Computed values

* 1T-Te$_2$V, Ta-on-vanadium substitution, site fraction 1/9: r2SCAN+D3(BJ) (remark: doubtful) total magnetization of the cell 11.22 Bohr magnetons
* MgCdSSe [P3m1], (11-20) surface, 8.3 Å film: DFT (r2SCAN) ionization energy 6.49 eV
* Bi$_2$O$_2$Se [I4/mmm], Ru-on-Bi substitution, 6.25% Ru doping: hybrid DFT (HSE06) (remark: doubtful: the run may have ended in a false, metastable or unconverged electronic or spin state) calculated width of the largest electronic gap close to E$_F$ 0.787 eV, calculated HOMO-LUMO energy gap ΔE$_{HL}$ 0.099 eV, total magnetization of the cell 3 Bohr magnetons, maximum spin magnetic moment on a single atom 2.914 Bohr magnetons
* hexagonal Bi$_2$Ge$_2$Te$_5$ [P$\bar{3}$m1], neutral Te vacancy (next to 3 Ge), relative to the pure elements, supercell of 36 atoms: rVV10 defect formation enthalpy ΔH$_f$ 2.01 eV